DFT results

silicon vacancy on the Ca/Si-terminated (001) face of CaSi in the CrB structure, ideal bulk-truncated surface / r2SCAN + transition-state theory with r2SCAN vibrations (remark: this method missed its lab check on pure metals' adatoms; may not be converged with the cell's size; uses lower magnetic states in which it wasn't relaxed; this ideal face wouldn't be stable in equilibrium) / log10 of the defect diffusion coefficient in cm²/s at 300 °C perpendicular to [100] -15.9
cubic Al<sub>2</sub>Sc in Fd-3m, cubic, Al vacancy / PBEsol + transition-state theory with r2SCAN vibrations (remark: the same calculation in r2SCAN missed its lab check on diffusion in compounds) / lg D of the migrating defect, D in cm² s⁻¹, 300 °C -6.4
single Rh adatom on the mixed Rh/Si-terminated B20-RhSi(100) surface, without reconstruction, thermodynamically most stable termination / PBEsol + transition-state theory with r2SCAN vibrations (remark: the same calculation in r2SCAN missed its lab check on pure metals' adatoms; a lower path may exist) / log₁₀ D for surface migration of the defect along the faster of two orthogonal directions at 300 °C (D in cm²/s) -10.1 / log10 of the surface mass-transport diffusivity δD (cm³/s) at 100 °C along the faster of two perpendicular surface axes of the stoichiometric crystal -41.0 / log10 of the surface mass-transport diffusivity δD (cm³/s) at 300 °C along the faster of two perpendicular surface axes of the stoichiometric crystal -29.9 / log10 of the surface mass-transport diffusivity δD (cm³/s) at 400 °C along the faster of two perpendicular surface axes of the stoichiometric crystal -26.8
orthorhombic ZrAl in Cmcm, orthorhombic, Al interstitial / RPBE + transition-state theory with r2SCAN vibrations (remark: the same calculation in r2SCAN missed its lab check on diffusion in compounds) / log10 D<sub>d</sub> ∥ b (defect diffusivity in cm²/s, T = 300 °C) -13.5